Calculated properties

Within r²SCAN+rVV10, H2O2 adsorbed on Si(100)-(2×1), with one Cl on each dimer atom (coverage 0.85 per nm², intact) (remark: at best metastable, as a reacted form is lower in r2SCAN+rVV10) is found to have a d_min(H···Cl) for O-H···Cl hydrogen bonds donated by the adsorbate of 2.26 Å, a largest Δr(O–H) upon adsorption of 0.013 Å and a largest Δd(O-O) on adsorption of -0.006 Å.
The reaction O-H* + AlMe2(OiPr) → O-AlMe(OiPr)* + CH4 (first ligand exchange) on hydroxylated monoclinic HfO2(001), with 7.6 bridging OH per nm² (cell area 1.06 nm²) was studied in HSE06-D3(BJ)//r²SCAN+rVV10, where its post-reaction slab LUMO (vs. vacuum, any volatile product removed) equals -1.37 eV.
Within ωB97X-D3(BJ), the gas-phase proton-transfer reaction MoO₂I₂ + N₂H₄ → MoO₂(NH₂NH)I + HI is found to have a change in entropy from reactants to products at 298 K and 1 bar of -12.6 J/(mol K) and a change in zero-point energy on reaction of -13.4 kJ/mol.
Substitutional Y on the In site at the (111) intrinsic stacking fault in indium monoarsenide (InAs) (F-43m, No. 216) (net charge 0, measured from its energy on the bulk site) was studied in HSE06 on r²SCAN geometries (VASP) (remark: not checked against measurements), where its E_site at d = 0.4 Å from the fault center (cation-face side, hexagonal layer) equals -0.102 eV and its segregation energy E_seg (negative if favourable) in locally hexagonal stacking, 3.1 Å from the fault centre on the anion-face side equals -0.059 eV.
the gas-phase ion-pair formation e⁻ + SnMeI3 → SnMeI2⁺ + I⁻ + e⁻ was studied in B2GP-PLYP-D3(BJ)//ωB97X-D3(BJ) (remark: not checked against measurements), where its thermochemical threshold at 0 K equals 6.87 eV.
Within r²SCAN-D4/SMD//B3LYP-D4 with no outer waters, the aqueous conversion of [HfF3(H2O)5]⁺ (dodecahedral, singlet) to [HfF3(H2O)3]⁺ (octahedral, singlet) (liquid water as the balancing species) (remark: not checked against measurements; a structure keeps a stray imaginary mode) is found to have a standard Gibbs free energy change at 25 °C of 3.7 kJ/mol.
Within DFT (r2SCAN), an In atom (bonded to 5 O at 2.04 to 2.25 Å) (the higher in coupling of 2 such) in non-crystalline In-Ga oxide of metal composition In:Ga = 3:1 (pristine, quenched model 1) (remark: such values missed their lab check, which had only other elements; a learned potential made the glass) is found to have a ¹¹⁵In C_Q of 241 MHz and an asymmetry parameter of the nuclear quadrupole interaction of 0.27.
Within transition-state theory on HSE06-D3(BJ)//r²SCAN+rVV10, the etch step (*O)SiF3 + PF3(g) → *OPF2 + SiF4(g) (PF3 breaking the last Si-O back bond; once the site has reacted with 2 HF) on a-SiO₂ (4.1 OH/nm²) (reaction site: Si, initial bonds to F: 1.56, 1.57 and 1.57 Å, to O: 1.60 Å, bond broken: 1.60 Å, cell area: 1.45 nm²) (remark: r2SCAN+rVV10 missed its lab check on barriers; a higher saddle may lie on the way; one patch of a glass that a learned potential made; one site of one small amorphous model; the surface is metastable, as it has a lower form) is found to have a log base 10 of the number of barrier crossings per second per open site from the gas at 25 °C and 1 Torr of -26.4, a log base 10 of the number of barrier crossings per second per open site from the gas at 250 °C and 1 Torr of -14.8, a log base 10 of the number of barrier crossings per second per open site from the gas at 600 °C and 1 Torr of -8.5, a log10 of the forward rate constant (s⁻¹) at 25 °C, starting from the adsorbed reactant of -19.9, a log10 of the forward rate constant (s⁻¹) at 250 °C, starting from the adsorbed reactant of -6.4 and a log10 of the forward rate constant (s⁻¹) at 600 °C, starting from the adsorbed reactant of 0.7.